Computed values

With harmonic transition-state theory on r²SCAN+rVV10//rev-vdW-DF2, we obtain for the elementary step CH3NCH* + * → CH3NC* + H* on Cu(111) (remark: the same calculation in rev-vdW-DF2 missed its lab check on barriers) a log10 of the forward rate constant in s⁻¹ (200 °C) of 4.9, a log10 of the forward rate constant in s⁻¹ (300 °C) of 6.5, a log10 of the forward rate constant in s⁻¹ (400 °C) of 7.6 and a log10 of the backward rate constant in s⁻¹ (300 °C, per site at unit coverages) of 4.7.
With transition-state theory on r²SCAN+rVV10, we obtain for the reaction [C4H9S]* + MoO2Cl2 → Cl* + [C4H9S]MoO2Cl at a full inhibitor layer of butanethiol (bound by BuSH + OH* → C4H9S* + H2O; 2.7 per nm²) on amorphous TiO2 with 4.1 OH/nm² (1.46 nm² slab cell, gas phase at 10 Pa) (remark: not checked against measurements; no saddle was found; one patch of a glass that a learned potential made; the products lie above the transition state; with estimated vibrations) a log10 of the reaction probability per collision (400 °C) of -0.1.
Calculations on Al substituting for Hf at the 180° domain wall on (010) in ferroelectric orthorhombic (Pca2_1) HfO2 (defect at (0, 0, 0) of the nonpolar prototype cell, charge state -1, one per 53 Å² of a Pbca-type wall that reverses the tetragonal pattern, keeps polar-layer registry and moves with O crossing the cation plane) with r²SCAN on r²SCAN+rVV10 geometries (remark: not checked against measurements; uncorrected for its images' field, which can attract the wall) yield a barrier for the wall to step through the defect (easier direction) of 0.702 eV, a barrier for the wall to step through the defect (harder direction) of 0.955 eV, a highest overall climb for the wall to pass the defect (easier direction) of 1.122 eV and a highest overall climb for the wall to pass the defect (harder direction) of 1.128 eV.
With GGA-PBEsol, we obtain for TiO2 in the rutile structure ((101) thin film, 50% of the lattice misfit with MoO2 taken up elastically, P1 symmetry) (remark: not checked against measurements) a strain energy relative to the stress-free cell of 22.9 meV per formula unit, a mean in-plane stress (positive if tensile) of 5.6 GPa, a strain imposed on the film's plane through the basal lattice constant (positive if tensile) of 2.75 % and a strain imposed on the film's plane through lattice constant c (positive if tensile) of -2.82 %.
Calculations on the reaction Al(N(CH3)2)2* + RhCl(CO)2* → Al(N(CH3)2)2Cl* + Rh(CO)2* on Al/Rh-terminated RhAl(110) with harmonic transition-state theory on RPBE//rev-vdW-DF2 yield a log10 of the forward rate constant in s⁻¹ (200 °C, per site at unit coverages) of 13.0, a log10 of the forward rate constant in s⁻¹ (300 °C, per site at unit coverages) of 13.1, a log10 of the forward rate constant in s⁻¹ (400 °C, per site at unit coverages) of 13.1 and a log10 of the backward rate constant in s⁻¹ (300 °C, per site at unit coverages) of 4.9.
Calculations on a Zn atom (bonded to 5 O; 3.02 Å from the defect) at interstitial H (charge -1; as a hydroxyl; nearest metals Zn at 2.4 Å, Ga at 2.5 Å, Ga at 2.6 Å, In at 2.8 Å and Ga at 2.8 Å) in amorphous oxide with a metal composition of In:Ga:Zn = 2:1:2 with LAK on r²SCAN geometries (remark: such values missed their lab check; a learned potential made the glass; the structure isn't a minimum in HSE06; it may ionize in a larger cell; metals trap two of the electrons, and in HSE06 such forms are almost never as stable as charge +1; includes a lasting rearrangement of the glass) yield a quadrupole coupling C_Q of ⁶⁷Zn of -18.0 MHz.
With r²SCAN+rVV10, we obtain for a vacuum-separated HfO2 (001) slab containing 2 cation planes and constructed from the tetragonal structure (space group P42/nmc) (planes indexed in a 3.6 Å × 3.6 Å × 5.2 Å cell, no surface passivation, after symmetry-constrained in-plane cell relaxation, using pre-relaxation areas) (remark: not checked against measurements; keeps its phase only while its symmetry is held; the k-mesh can miss a band edge) an ionisation energy (mean of both faces) of 8.76 eV, an electron affinity (mean of both faces) of 3.15 eV and a calculated band gap (counting any surface states) of 5.61 eV.
Calculations on the reaction Hf(NMe2)4 → C8H23HfN4* + H* (by C-H scission; Hf(NMe2)4 = tetrakis(dimethylamido)hafnium) at a full inhibitor layer of 2,2,6,6-tetramethyl-3,5-heptanedione (enol) (bound by Hthd → C11H19O2* + ½ H2; 1.9 per nm²), less one molecule per cell, on clean Ru(0001) (1.57 nm² slab cell, gas phase at 10 Pa) with transition-state theory on optB88-vdW//r²SCAN+rVV10 (remark: not checked against measurements; with estimated vibrations) yield a Arrhenius activation energy of the reaction from the adsorbed state (250 °C) of 0.45 eV, a log10 of the rate constant of the reaction from the adsorbed state in s⁻¹ (250 °C) of 8.8, a log10 of the reverse rate constant in s⁻¹ (250 °C) of 9.2 and a log10 of the reaction probability per collision (250 °C) of -0.7.